Calculated properties

crystal	symmetry	theory	formation energy from the elements [eV atom⁻¹]
NbP (niobium phosphide)	#109	DFT-r2SCAN	-1.11